Simulation summary

| crystal | symmetry | system | functional | remark | result |
|---|---|---|---|---|---|
| hydroxyl-terminated β-Ga2O3(010), 5.8 terminal OH and 5.8 bridging OH per nm² | - | reaction O-GaCl2* + H2O → O-GaCl(OH)* + HCl (co-reactant's ligand exchange; following O-H* + GaCl3 → O-GaCl2* + HCl; the grafted Ga is bonded to one O and two OH of the surface), 1.37 nm² surface cell | transition-state theory on rev-vdW-DF2//r2SCAN+rVV10 | r2SCAN+rVV10 missed its lab check on barriers; the barrier may be largely the molecule's release from another site; the saddle may be that of another motion | log10 of the number of barrier crossings per second per free site from the gas at 1 Torr, 100 °C -4.5; log10 of the number of barrier crossings per second per free site from the gas at 1 Torr, 200 °C -3.3; log10 of the number of barrier crossings per second per free site from the gas at 1 Torr, 300 °C -2.5; log10 of the number of barrier crossings per second per free site from the gas at 1 Torr, 400 °C -1.9; log10(k/s⁻¹) from the adsorbed state at 100 °C -2.5; log10(k/s⁻¹) from the adsorbed state at 200 °C 0.6 |
| Ge-H scission in the SiGe cluster model GeH2(SiH3)-H by HF in the presence of H3O⁺ in water | - | 3 extra explicit H2O, [preassociated etchant] = 1 M, direct route, no adduct | ωB97M-V/C-PCM//B3LYP-D4 | this method missed its lab check; ωB97M-V's barriers for Ge and SiGe are far above those from measured etch rates | ΔG‡ at 25 °C (maximum rise in G from the reactants or any prior minimum) 142.9 kJ/mol; log10 of the reaction rate per bond in 1/s from the Eyring equation at 25 °C with the preassociated etchant complex at 1 M -12.2 |
| Pb single atom on free-standing 1L 1H-MoS2 with three S column vacancies about one ring | - | - | rev-vdW-DF2 on r2SCAN+rVV10 geometries | not checked against measurements; leaving the opening costs more | cross-layer diffusion barrier starting at the landing site 2.91 eV |
| amorphous In-Ga-Zn-O (In:Ga:Zn = 2:1:2) | - | O atom (bonded to 1 In and 2 Zn at 1.91 to 1.99 Å), defect-free, melt-quenched sample 6 | r2SCAN with semicore states | such values missed their lab check; a learned potential made the glass | oxygen-17 quadrupolar coupling C_Q 5.19 MHz |
| amorphous In-Ga-Zn-O (In:Ga:Zn = 1:4:1) | - | In atom (bonded to 5 O; 3.63 Å from the defect) at interstitial H (charge +1; as a hydroxyl; nearest metals Ga at 2.3 Å, In at 2.8 Å, Ga at 3.0 Å, Zn at 3.1 Å and Ga at 3.2 Å) | HSE06 on r2SCAN geometries | such values missed their lab check, which had only other elements; a learned potential made the glass; includes a lasting rearrangement of the glass | ¹¹⁵In nuclear quadrupole coupling constant (C_Q) -106 MHz |
| Ta5N6 | P63/mcm | H migration by the interstitial mechanism | DFT-r2SCAN | not checked against measurements; the real crystal is probably full of vacancies, unlike this ideal one | 3D migration energy barrier E_m without zero-point correction 2.83 eV; 3D migration energy barrier E_m with zero-point correction 2.78 eV |
| hexagonal gallium mononitride | - | Ru_Ga defect, charge -1, spin 2, about Cs symmetry, nucleus: Ga with 4 N at 1.91 to 1.96 Å, 3.22 Å from the atom with the most spin, mean of 4 alike | r2SCAN on HSE06 geometries | the ground state is unsure; the isotropic part lacks core polarization; in a test radical the isotropic part was over 25% off the all-electron value | Fermi contact term for ⁶⁹Ga 14.7 MHz; axial hyperfine coupling constant b of ⁶⁹Ga (with A∥ = a + 2b) 0.93 MHz |
| amorphous In-Ga-Zn oxide (In:Ga:Zn = 2:1:3) | - | O atom (bonded to 1 In and 2 Ga; 3.72 Å from the defect) at interstitial H (charge -1; as a hydroxyl; nearest metals Ga at 2.3 Å, In at 2.7 Å, Zn at 2.7 Å, In at 2.9 Å and In at 3.0 Å) | LAK on r2SCAN geometries | such values missed their lab check; a learned potential made the glass; the structure isn't a minimum in HSE06; it may ionize in a larger cell; metals trap two of the electrons, and in HSE06 such forms are almost never as stable as charge +1 | oxygen-17 quadrupolar coupling C_Q 3.44 MHz |
| amorphous WO3 | - | reaction W-O + HCl → W-Cl + H-O of one molecule with one W-O bond, mean over 3 typical bonds | r2SCAN+rVV10 | this method missed its lab check on reaction energies; a learned potential made the glass; its cells are open ones, with large voids; the search is unsure in glasses with a metal; at some sites the attacked bond doesn't fully break | Δ_rE relative to the infinitely separated molecule and glass, negative if exoergic -0.13 eV |
| alpha-quartz germanium(IV) oxide | P3121 | Si_Ge–F_O center, charge 0, spin 1/2, about C1 symmetry, nucleus: O with 2 Ge at 1.74 to 1.78 Å, 1.78 Å from the atom with the most spin | r2SCAN on HSE06 geometries | this charge is never the stable one; in a test radical the isotropic part was over 25% off the all-electron value | ¹⁷O isotropic hyperfine coupling constant -65.6 MHz; ¹⁷O anisotropic HFCC A_aniso (A∥ = A_iso + 2A_aniso) -21.8 MHz |
| Mo(110) with no preadsorbed species | - | band of the C-H stretch of CH3 bonded to Mo and Si (the higher in wavenumber of 2 such; 2 modes per cell) at the reacting site before the step Cl* + SiMe3* → SiMe3Cl (earlier: SiMe3Cl dissociates at its bond to Cl), cell area 1.1 nm² | r2SCAN+rVV10 | - | mean internuclear distance r of the bonds taking part in the stretch 1.094 angstrom; Cartesian harmonic force constant k coupling the two atoms along their bond 30.3 eV/Å² |
| 2H-MoTe2 (space group P63/mmc) with Re replacing 3.12% of the Mo atoms (4.1×10²⁰ cm⁻³) | - | bulk layered material, dopants in the neutral charge state, periodically repeated, pristine-host r2SCAN+rVV10 cell, C2v (mm2) point symmetry at the dopant site, without SOC | r2SCAN on r2SCAN+rVV10 geometries | not checked against measurements; another form is close in energy, and other methods may prefer it | calculated mean energy of the in-gap dopant band (majority spin, VBM = 0) 0.52 eV; calculated bottom of the majority-spin impurity band in the band gap, measured from the valence band maximum 0.47 eV; calculated top of the spin-up (majority) in-gap impurity band, referenced to the valence band top 0.58 eV; majority-spin in-gap impurity band (IB) filling factor 100 %; Re contribution to the majority-spin impurity band in the band gap 25 %; fraction of the majority-spin in-gap impurity band localized on the nearest neighbors of Re 10 % |
| o-hafnium(IV) oxide | Pca21 | Si_Hf–Al_Hf center, charge 0, spin 1/2, about C1 symmetry, nucleus: O with 1 Al at 1.95 Å and 2 Hf at 2.25 to 2.41 Å, with the most spin | DFT-HSE06 | a lower, rearranged state exists; the electron may be partly the host's own | smallest-magnitude principal value of the ¹⁷O hyperfine tensor 67.3 MHz; ¹⁷O A-tensor eigenvalue of intermediate magnitude 67.6 MHz; ¹⁷O HFC principal value A_ii (greatest in magnitude) -288 MHz; core contribution to the ¹⁷O Fermi contact term 102 MHz |
| amorphous Ga-Zn oxide (Ga:Zn = 1:5) | - | Zn atom (bonded to 4 O; 2.92 Å from the defect) at an O vacancy (charge 0; the missing O was bonded to 4 Zn; nearest metals Zn at 1.3 Å, Zn at 1.7 Å, Zn at 1.8 Å, Zn at 2.9 Å and Zn at 3.5 Å) | DFT-r2SCAN | such values missed their lab check; a learned potential made the glass | ⁶⁷Zn quadrupole coupling constant (C_Q) 23.6 MHz; EFG tensor asymmetry 0.51 |
| the reaction Al(CH3CH(CH2)CH3)(dmap)* → Al(dmap)* + CH3CH(CH2)CH3* on Al/Cu-terminated η2-CuAl(001) (axes b < c < a) | - | dmap: 1-dimethylamino-2-propoxide | r2SCAN+rVV10//rev-vdW-DF2 | this method puts whole depositions too far uphill | reaction energy E_rxn, non-interacting separate adsorbates -0.09 eV |
| the reaction Ru(CH3)Cp(CO)2* → Ru(CH3)Cp(CO)* + CO* on Ru(0001) precovered with 7.5 CO per nm² | - | 1.59 nm² cell | RPBE//rev-vdW-DF2 | - | transition-state energy relative to the gas-phase reactant 1.68 eV; change in apparent activation energy relative to the clean surface, both measured from the gas phase 2.11 eV |
| α-cristobalite SiO2(101) with 4.9 single silanols per nm² | - | band of the bend of CH bonded to two C and Ru (mixed with the C-C stretch of CH bonded to two C and Ru; the highest in wavenumber of 5 such; 2 modes per cell) at the reacting site before the step O-Ru(C5H5)* + HCOOH → O-Ru(O2CH)* + CpH (earlier: RuCp2 binds at O-H and loses Cp as CpH), 1.6 nm² cell | DFT-PBEsol | not checked against measurements | out-of-plane IR intensity per cell 0.7 km/mol |
| amorphous In-Ga-Zn-O (In:Ga:Zn = 2:3:1) | - | O atom (bonded to 2 In, 1 Ga and 1 Zn; 3.59 Å from the defect) (the higher in coupling of 2 such) at an O vacancy holding two H (charge +2; as one H on metal and a hydroxyl; the missing O was bonded to 1 In and 2 Ga; nearest metals Ga at 1.9 Å, In at 2.1 Å, Ga at 2.5 Å, In at 3.1 Å and Ga at 3.5 Å) | LAK on r2SCAN geometries | such values missed their lab check; a learned potential made the glass; the sign means little, as η is near 1 | oxygen-17 quadrupolar coupling C_Q -2.56 MHz |
| near-interface Si dangling-bond defect (two Ge neighbors, one O neighbor) in HfO2/SiO2/strained Si0.75Ge0.25(001) (lattice-matched in plane to Si) | - | 0.4 Å into the Si0.75Ge0.25 from interface 4, the lower (001) face of Si0.75Ge0.25 against SiO2, total charge 0, reaction: Si• + HCl → Si-Cl + H | r2SCAN+rVV10 | one path at one site in one model; not checked against measurements | ΔE of reaction, isolated reactants to isolated products -0.10 eV |
| missing oxygen atom with 2 added fluorine atoms near the Ge(001)/GeO2 interface | - | 0.4 Å deep in a-GeO2, measured from interface 1 | DFT-r2SCAN | one site in one model; shallow levels aren't counted | stable defect charge state q from VBM to CBM of Ge 0.00 e |
| near-interface Zn_Hf in an a-HfO2/a-InGa3Zn2O8 stack | - | a-HfO2, 1.3 Å from interface 2, 6-fold O-coordinated site, E_F = VBM of a-InGa3Zn2O8, μ referenced to hcp Zn and hcp Hf | HISS | one site in one model; a hybrid's energy for a metal is a doubtful reference; not checked against measurements | formation energy (q = 0) 10.38 eV; formation energy (q = -1) 12.02 eV |
| monoclinic ZrO2 | P21/c | Cl on O's site next to Mg on Zr's site, charge 0, spin 1/2, on the O site with 3 Zr at a mean 2.09 Å, about C1 symmetry, nucleus: Zr with 6 O at 2.05 to 2.25 Å and 1 Cl at 2.67 Å, 5.1 Å from the atom with the most spin | PBEsol on HSE06 geometries | this charge is never the stable one | quadrupole interaction constant eQV_zz/h for zirconium-91 -43.2 MHz; ∫(ρ↑ − ρ↓) dV over the atom's Voronoi cell 0.009 electrons |
| (0001) face of wurtzite-structure ZnO after hydroxylation, carrying 5.6 OH bridges per nm² | - | surface Zn atom (bonded to 4 O; 1.3 Å below the adsorbate-free surface's top heavy atom; one of 3 alike) beside reacted AlEt3 (split into C4H10Al (on O) and C2H5 (on Zn)), areal coverage of 0.92 per square nanometer | r2SCAN ΔSCF on r2SCAN+rVV10 geometries | its lab check passed, but had no case like this; the slab has an unscreened polarization field; the slab's own field lowers the top's lines by roughly 0.2 eV against the substrate's; other products may be lower | Zn 2p3/2 chemical shift referenced to the substrate's own Zn 2p3/2 line 0.38 eV; initial-state Zn 2p3/2 chemical shift referenced to the substrate signal 0.18 eV |
| gas-phase ion-pair formation e⁻ + SbMe2(OSiMe3) → SbMe2⁺ + OSiMe3⁻ + e⁻ | - | - | PBE0-D3(BJ)//ωB97X-D3(BJ) | not checked against measurements | thermochemical reaction threshold ΔE(0 K) 8.34 eV |